DFT results

* ordered Sc₀.₁₂₅Ga₀.₅Al₀.₃₇₅N in #6: LDA electron effective mass 0.25 electron masses